Calculated properties

Q: What does r²SCAN+rVV10//rev-vdW-DF2 give for the reaction Ru(chd)(CO)3* → Ru(CO)3* + chd* on Ru(10-11) (chd: 1,3-cyclohexadiene) (remark: this method puts whole depositions too far uphill; a ligand is bound by another atom than usual)?
A: The reaction energy for separately adsorbed reactants and products is -0.40 eV.